DFT results

Formula	Symmetry	Method	Result	experiment
Cs₂Au	I4/mmm, tetragonal	r2SCAN	density 4.29 g/cm³; energy above competing phases 9 meV/atom; cohesive energy 1.84 eV/atom; states at Fermi level 0.60 per eV per atom	-
RbF·H2O	Pnma	r2SCAN	density 2.95 g/cm³; energy above competing phases -12 meV/atom; cohesive energy 3.63 eV/atom	-
Y₃GaBr₃	Pm3̄m, cubic	r2SCAN+rVV10	density 5.00 g/cm³; energy above competing phases 25 meV/atom; cohesive energy 4.41 eV/atom; states at Fermi level 0.19 per eV per atom	-
LuNi₂Ge₂	I4/mmm, tetragonal	r2SCAN	density 9.43 g/cm³; energy above competing phases -27 meV/atom; cohesive energy 4.93 eV/atom; states at Fermi level 0.59 per eV per atom	-
Sn(TeO3)2	P21	r2SCAN	density 5.51 g/cm³; energy above competing phases 28 meV/atom; cohesive energy 4.07 eV/atom	-
Be₈B₃	I4/mmm, tetragonal	r2SCAN	density 1.98 g/cm³; cohesive energy 4.22 eV/atom; states at Fermi level 0.171 per eV per atom	-
BiBr3	C2/m	r2SCAN+D4	density 5.14 g/cm³; energy above competing phases -320 meV/atom	BiBr3 (P21/c): density 5.7 g/cm³ (298 K)
LaIr2Si2	I4/mmm	r2SCAN	density 10.90 g/cm³; energy above competing phases -87 meV/atom; cohesive energy 6.63 eV/atom; states at Fermi level 0.31 per eV per atom	-
CsNbO₂F₂	P4/mmm, tetragonal	r2SCAN+rVV10	density 4.89 g/cm³; energy above competing phases 5 meV/atom; cohesive energy 5.65 eV/atom	-
LiZnGaS₂	R3m, rhombohedral	r2SCAN	density 3.70 g/cm³	-
orthorhombic calcium chloride	Pnnm, orthorhombic	r2SCAN	density 2.19 g/cm³; energy above competing phases -252 meV/atom; cohesive energy 4.30 eV/atom	density 2.15 g/cm³ (hydrophilite), cohesive energy 1217.4 kJ/mol (298.15 K, enthalpy of atomisation at 298 K)
HfNb₃GaC₃	R3m, rhombohedral	r2SCAN	density 8.85 g/cm³; cohesive energy 7.13 eV/atom; states at Fermi level 0.209 per eV per atom	-
Cu4TiS4	I-42m	r2SCAN	density 4.62 g/cm³; energy above competing phases -51 meV/atom; cohesive energy 4.29 eV/atom	-
CsBi₃S₅	Pnma, orthorhombic	r2SCAN+rVV10	density 5.86 g/cm³; energy above competing phases 24 meV/atom; cohesive energy 3.31 eV/atom	-
Sr₂Cd₂P₂Te	R3̄m, rhombohedral	r2SCAN+rVV10	density 5.15 g/cm³; cohesive energy 3.40 eV/atom	-
KBH4	P63mc	r2SCAN	density 1.08 g/cm³; energy above competing phases 19 meV/atom; cohesive energy 3.17 eV/atom	KBH4 (Fm-3m): density 1.17 g/cm³
ScNiP	F4̄3m, cubic	r2SCAN+rVV10	density 5.00 g/cm³; energy above competing phases 149 meV/atom; cohesive energy 5.37 eV/atom	-
BaCa₂PtAu₃	Imm2, orthorhombic	r2SCAN	density 9.20 g/cm³; energy above competing phases 38 meV/atom; cohesive energy 4.01 eV/atom; states at Fermi level 0.39 per eV per atom	-
rocksalt quicklime	-	r2SCAN	density 3.38 g/cm³; cohesive energy 5.68 eV/atom	density 3.34 g/cm³ (cubic, 298 K), cohesive energy 5.46 eV per atom (atomization enthalpy at 298 K, from measured heats, thermochemical cycle)
RbAgTa₂O₆	R3m, rhombohedral	r2SCAN	density 8.45 g/cm³; cohesive energy 6.18 eV/atom	-
Zr₂CSe₂	P3̄m1, trigonal	r2SCAN+rVV10	density 5.92 g/cm³; energy above competing phases 155 meV/atom; cohesive energy 6.25 eV/atom; states at Fermi level 0.24 per eV per atom	-
Lu₄Se₅	I4/m, tetragonal	r2SCAN	density 8.35 g/cm³; energy above competing phases 11 meV/atom; cohesive energy 5.31 eV/atom; states at Fermi level 0.31 per eV per atom	-
Mo₆RuAs	Pm3̄, cubic	r2SCAN	density 10.31 g/cm³; energy above competing phases 85 meV/atom; cohesive energy 5.38 eV/atom; states at Fermi level 0.58 per eV per atom	-
Na₅SbF₄	P3̄m1, trigonal	r2SCAN+rVV10	density 3.52 g/cm³; energy above competing phases 58 meV/atom; cohesive energy 3.62 eV/atom; states at Fermi level 0.04 per eV per atom	-
K₂CuInP₂	Ibam, orthorhombic	r2SCAN	density 3.72 g/cm³; energy above competing phases 86 meV/atom; cohesive energy 2.85 eV/atom	-
RbInSi₂S₆	P3₂, trigonal	r2SCAN+rVV10	density 3.03 g/cm³; energy above competing phases 8 meV/atom; cohesive energy 4.13 eV/atom	-
Cs₂PdH₄	I4/mmm, tetragonal	r2SCAN	density 3.60 g/cm³; energy above competing phases -29 meV/atom; cohesive energy 2.46 eV/atom	-
InSnP	P3m1, trigonal	r2SCAN	density 5.06 g/cm³; energy above competing phases 84 meV/atom; cohesive energy 3.18 eV/atom; states at Fermi level 0.04 per eV per atom	-
ThTa2O7	C2/m	r2SCAN	density 9.37 g/cm³; energy above competing phases -18 meV/atom; cohesive energy 7.61 eV/atom	-
KCuHfSe₃	Cmcm, orthorhombic	r2SCAN+rVV10	density 6.13 g/cm³; cohesive energy 4.60 eV/atom	-
Cu3Au-type Ni₃Sn	-	PBE	density 9.40 g/cm³; energy above competing phases -18 meV/atom; cohesive energy 4.54 eV/atom; states at Fermi level 0.53 per eV per atom	-
TlPb₃S₄	Pm3̄m, cubic	r2SCAN	density 7.57 g/cm³; energy above competing phases 24 meV/atom; cohesive energy 3.35 eV/atom; states at Fermi level 0.22 per eV per atom	-